Computed values

Rb2SiCl6 [Fm-3m] | r²SCAN+rVV10 | net spin moment: 0.00 μB per atom
CuAsF6 (copper(I) hexafluoroarsenate) [R-3, #148] | DFT (r2SCAN) | net spin moment: 0.00 μB per atom
BaCu2SeS [Pnma, #62] | r²SCAN+rVV10 | net spin moment: 0.00 μB per atom
lutetium protactinium oxide (LuPaO4) [I4_1/amd, #141] | DFT (r2SCAN) | net spin moment: 0.00 μB per atom
RbCdCl3 (rubidium cadmium chloride) [Pnma, #62] | DFT (r2SCAN) | net spin moment: 0.00 μB per atom
Ca(NH2)2 [I-42d] | DFT (r2SCAN) | net spin moment: 0.00 μB per atom
AcCuPb [P63/mmc] | DFT (r2SCAN) | net spin moment: 0.00 μB per atom
CrSi2-type niobium digermanide | DFT (r2SCAN) | net spin moment: 0.00 μB per atom
CaZr(BO3)2 (calcium zirconium borate) [R-3, #148] | DFT (r2SCAN) | net spin moment: 0.00 μB per atom
barium zinc chloride (BaZnCl4) [Pnna, #52] | r²SCAN+rVV10 | net spin moment: 0.00 μB per atom
scandium gallium sulfide (ScGaS3) [P-3m1, #164] | r²SCAN+D4 | net spin moment: 0.00 μB per atom
SbPO4 [P21/m] | DFT (r2SCAN) | net spin moment: 0.00 μB per atom
intermetallic BaLaCu4 [P6/mmm, #191] | DFT (r2SCAN) | net spin moment: 0.00 μB per atom
CaY2CF4 [P-3m1] | DFT (r2SCAN) | net spin moment: 0.00 μB per atom
Na4Zn2Sn3O10 [Cm] | DFT (r2SCAN) | net spin moment: 0.00 μB per atom
cesium thorium telluride (CsTh2Te6) [Amm2, #38] | DFT-PBE | net spin moment: 0.00 μB per atom
actinium palladium silicide (AcPdSi3) [I4mm, #107] | DFT (r2SCAN) | net spin moment: 0.00 μB per atom
PoO2 (polonium dioxide) [Fm-3m, #225] | r²SCAN+rVV10 | net spin moment: 0.00 μB per atom
cesium nickel phosphide (CsNi2P2) [I4/mmm, #139] | r²SCAN+rVV10 | net spin moment: 0.00 μB per atom
MgSb2Te4 [C2/m, #12] | r²SCAN+rVV10 | net spin moment: 0.00 μB per atom
SrRh2P2 [I4/mmm] | DFT (r2SCAN) | net spin moment: 0.00 μB per atom
NaOH [P21] | r²SCAN+rVV10 | net spin moment: 0.00 μB per atom
Cd2SeS [Pmc2_1, #26] | r²SCAN+rVV10 | net spin moment: 0.00 μB per atom
Sr3InP3 [Pnma] | DFT (r2SCAN) | net spin moment: 0.00 μB per atom
intermetallic ZrPtGa [Pnma, #62] | DFT (r2SCAN) | net spin moment: 0.00 μB per atom
MgZnTe2 [I-42d] | r²SCAN+rVV10 | net spin moment: 0.00 μB per atom
Heusler LuPt2In | DFT (r2SCAN) | net spin moment: 0.00 μB per atom
rubidium platinum germanide (RbPt2Ge2) [I4/mmm, #139] | DFT (r2SCAN) | net spin moment: 0.00 μB per atom
SrBiTaO6 [P312] | DFT-PBE | net spin moment: 0.00 μB per atom
cerium ruthenium osmium boride (CeRu2OsB2) [Cmmm, #65] | r²SCAN+rVV10 | net spin moment: 0.00 μB per atom
Np3Ge5Si2 [Cmmm, #65] | DFT (r2SCAN) | net spin moment: 0.00 μB per atom
yttrium silver selenide (YAgSe2) [P2_12_12_1, #19] | DFT (r2SCAN) | net spin moment: 0.00 μB per atom